With r2SCAN, we obtain for orthorhombic Ca2GaMnSe5 [Cmc21] a zz component of the Mn electric-field-gradient tensor in its principal axis system of 1.19 ×10²¹ V/m², an EFG asymmetry parameter η at the Mn site of 0.15, a magnitude of CQ(Mn) of 9.52 MHz, a highest-frequency Mn NQR line of 2.84 MHz, a zz component of the Ga electric-field-gradient tensor in its principal axis system of -3.84 ×10²¹ V/m² and an EFG asymmetry parameter η at the Ga site of 0.37.
Calculations on monoclinic BiSbSn4Te2 [P2/m] with r²SCAN+rVV10 yield a zz component of the Bi electric-field-gradient tensor in its principal axis system of 6.25 ×10²¹ V/m², an EFG asymmetry parameter η at the Bi site of 0.34, a magnitude of CQ(Bi) of 63.7 MHz, a highest-frequency Bi NQR line of 10.5 MHz, a zz component of the Sb electric-field-gradient tensor in its principal axis system of 3.13 ×10²¹ V/m² and an EFG asymmetry parameter η at the Sb site of 0.46.
With r²SCAN+rVV10, we obtain for monoclinic BaLaS6Sb2 [P21/c] a zz component of the Ba electric-field-gradient tensor in its principal axis system of 8.18 ×10²¹ V/m², an EFG asymmetry parameter η at the Ba site of 0.49, a magnitude of CQ(Ba) of 46.7 MHz, a highest-frequency Ba NQR line of 24.3 MHz, a zz component of the La electric-field-gradient tensor in its principal axis system of -6.81 ×10²¹ V/m² and an EFG asymmetry parameter η at the La site of 0.76.
Calculations on monoclinic Na2O10Te2U [C2/m] with r2SCAN yield a zz component of the Te electric-field-gradient tensor in its principal axis system of -21.6 ×10²¹ V/m² and an EFG asymmetry parameter η at the Te site of 0.93.
Calculations on trigonal AlGeHSr [P3m1] with r2SCAN yield a zz component of the Sr electric-field-gradient tensor in its principal axis system of 2.38 ×10²¹ V/m², an EFG asymmetry parameter η at the Sr site of 0.00, a magnitude of CQ(Sr) of 17.6 MHz, a highest-frequency Sr NQR line of 2.93 MHz, a zz component of the Al electric-field-gradient tensor in its principal axis system of 1.38 ×10²¹ V/m² and an EFG asymmetry parameter η at the Al site of 0.00.
Calculations on trigonal FrLaO8Se2 [P-3] with r2SCAN yield a zz component of the Fr electric-field-gradient tensor in its principal axis system of 12.5 ×10²¹ V/m², an EFG asymmetry parameter η at the Fr site of 0.00, a zz component of the La electric-field-gradient tensor in its principal axis system of -6.55 ×10²¹ V/m², an EFG asymmetry parameter η at the La site of 0.00, a magnitude of CQ(La) of 32.6 MHz and a highest-frequency La NQR line of 6.99 MHz.
Calculations on orthorhombic Ag2MnSnTe4 [Pmn21] with r²SCAN+rVV10 yield a zz component of the Sn electric-field-gradient tensor in its principal axis system of 1.58 ×10²¹ V/m² and an EFG asymmetry parameter η at the Sn site of 0.71.
Calculations on rhombohedral Cs3Ho3NpS8 [R-3m] with r²SCAN+rVV10 yield a zz component of the Cs electric-field-gradient tensor in its principal axis system of -15.5 ×10²¹ V/m², an EFG asymmetry parameter η at the Cs site of 0.50, a magnitude of CQ(Cs) of 1.29 MHz and a highest-frequency Cs NQR line of 0.269 MHz.
Calculations on tetragonal CuGe2V [P4/nmm] with r2SCAN yield a zz component of the V electric-field-gradient tensor in its principal axis system of -2.29 ×10²¹ V/m², an EFG asymmetry parameter η at the V site of 0.00, a magnitude of CQ(V) of 2.87 MHz, a highest-frequency V NQR line of 0.616 MHz, a zz component of the Cu electric-field-gradient tensor in its principal axis system of 2.18 ×10²¹ V/m² and an EFG asymmetry parameter η at the Cu site of 0.00.
Calculations on hexagonal Cr5N6 [P63/mcm] with r2SCAN yield a zz component of the N electric-field-gradient tensor in its principal axis system of -1.13 ×10²¹ V/m², an EFG asymmetry parameter η at the N site of 0.13, a magnitude of CQ(N) of 0.558 MHz and a highest-frequency N NQR line of 0.437 MHz.
Calculations on Ag2GeO2F2 [C2/m] with r2SCAN yield a zz component of the O electric-field-gradient tensor in its principal axis system of -8.41 ×10²¹ V/m², an EFG asymmetry parameter η at the O site of 0.52, a magnitude of CQ(O) of 5.21 MHz, a highest-frequency O NQR line of 1.49 MHz, a zz component of the F electric-field-gradient tensor in its principal axis system of 11.7 ×10²¹ V/m² and an EFG asymmetry parameter η at the F site of 0.58.
Calculations on triclinic Br3Ti [P-1] with r²SCAN+U+rVV10 yield a zz component of the Ti electric-field-gradient tensor in its principal axis system of 6.68 ×10²¹ V/m², an EFG asymmetry parameter η at the Ti site of 0.05, a magnitude of CQ(Ti) of 39.9 MHz and a highest-frequency Ti NQR line of 8.55 MHz.